First-principles data

- AgCuGa<sub>2</sub>Se<sub>4</sub> in Amm2, No. 38: TASK computed bandgap 0.63 eV
- (11-20) AgSnBi surface in R-3m, No. 166, 9.0 Å thick film: N12 electron work function 3.99 eV
- FeCo4Al5 in P4/mmm, (110) surface, 8.0 Å film: SevenNet-0 (machine-learned potential) specific surface energy 2.01 J m-2
- V<sub>2</sub>Pt<sub>3</sub>S<sub>3</sub>Se<sub>7</sub>, neutral selenium-site vacancy (v<sub>Se</sub>) (site 6 of 7) in a sheet, cell size N<sub>atoms</sub> = 30: HSEsol (remark: doubtful: the moment doesn't fit the electron count, so bands are partly filled on this k-mesh) computed max. energy gap near E<sub>F</sub> 0.446 eV, computed gap between the highest occupied and lowest unoccupied levels 0.000 eV, net spin magnetic moment per cell 2.666 μ_B, largest single-site spin moment (m<sub>max</sub>) 1.328 μ_B
- As<sub>2</sub>OS<sub>2</sub> in C2/m, No. 12: r2SCAN+D3(BJ) formation energy from the elements -0.49 eV/atom
- chalcopyrite AgInTe<sub>2</sub>, bismuth-for-indium substitution (BiIn), site fraction 1/10: DFT-HSE06 a 6.550 Å, lattice parameter c 12.92 Å, mean dopant–neighbour distance over the 4 closest atoms 3.017 Å, volumetric strain based on volume per atom 1.242 %
- TiAuCu2 in Fm-3m: DFT-HSE06 near-Fermi-level density of states (DOS, window half-width ≈ 0.4 eV) 0.478 states/eV per atom
- WTeO<sub>6</sub> in R-3, No. 148: DFT-r2SCAN density 6.960 g cm⁻³, average distance from Te to its 6 nearest neighbors 1.900 Å, average distance from W to its 6 nearest neighbors 1.905 Å
- Al3In9P2Sb10 in Cm: BEEF-vdW computed bandgap 0.00 eV
- (100) CuZn<sub>3</sub>Ga surface in Cmcm, No. 63, 8.6 Å thick film: MS1 electron work function 4.56 eV
- Mg3Pd12Ag in P4/mmm: r2SCAN+D3(BJ)-ATM near-Fermi-level density of states (DOS, window half-width ≈ 0.4 eV) 0.814 states/eV per atom
- Ni<sub>3</sub>Si<sub>4</sub> in R-3m, No. 166, aluminum-for-silicon substitution (AlSi) (6-fold site), site fraction 1/16: DFT-HSE06 near-Fermi-level density of states (DOS, window half-width ≈ 0.4 eV) 0.242 states/eV per atom
- (0001) EuCd<sub>2</sub>Sb<sub>2</sub> surface in P-3m1, No. 164, 22.3 Å thick film: PBEsol+SOC (remark: doubtful) near-Fermi-level density of states (DOS, window half-width ≈ 0.2 eV) 0.855 states/eV per atom
- UNi<sub>2</sub>P<sub>2</sub> in I4/mmm, No. 139: CHGNet 0.3.0 (machine-learned potential) average volume per atom 14.0 Å³ per atom
- Sc<sub>3</sub>RuGa<sub>2</sub>AlZn<sub>2</sub> in Amm2, No. 38: DFT-r2SCAN average volume per atom 17.4 Å³ per atom
- V<sub>4</sub>W<sub>3</sub> in I4/mmm, No. 139, neutral tungsten-site vacancy (v<sub>W</sub>) (14-fold site), cell size N<sub>atoms</sub> = 35: r2SCAN+SOC near-Fermi-level density of states (DOS, window half-width ≈ 0.4 eV) 1.073 states/eV per atom
- 1T-HfS2 in P-3m1, Re substituting for Hf, 1 in 9: rVV10 substitution energy 4.69 eV
- Bi<sub>2</sub>InSb<sub>3</sub>Te<sub>9</sub> in P3m1, No. 156, tin-for-bismuth substitution (SnBi) (site 1 of 2), site fraction 1/6: optB88-vdW (remark: doubtful: it includes the strain energy of another functional's geometry) substitution energy 0.19 eV
- (100) In<sub>4</sub>AlPAs<sub>4</sub> surface in I-4m2, No. 119, 8.4 Å thick film: DFT (LDA) E<sub>vac</sub> − E<sub>VBM</sub> 5.21 eV
- SrFe2NAs in Cmcm: PBEsol+DMFT largest long-lived d-shell local moment in the paramagnetic state 0.697 μ_B, maximum equal-time d-shell moment 1.961 μ_B
- PtGeTe in Pca2<sub>1</sub>, No. 29: DFT-PBEsol shear modulus (VRH average) 68.74 GPa, Hill-averaged Young's modulus 174.3 GPa, isotropic Poisson ratio (VRH) 0.268, v<sub>L</sub> (polycrystal) 4.498 km/s, transverse sound velocity v<sub>t</sub> of the polycrystalline aggregate 2.534 km/s, Debye temperature from elastic constants 307.0 K
- Sn4S5Te3 in P3m1, neutral S interstitial, 36-atom cell, from the pure elements: mBEEF (remark: doubtful: it includes the strain energy of another functional's geometry) energy of formation 0.60 eV
- β-LiSn in I4<sub>1</sub>/amd, No. 141: DFT-r2SCAN near-Fermi-level density of states (DOS, window half-width ≈ 0.4 eV) 0.243 states/eV per atom
- (0001) BaMg<sub>3</sub> surface in P6<sub>3</sub>/mmc, No. 194, 5.4 Å thick film: DFT-HSE06 (remark: doubtful) computed bandgap 0.29 eV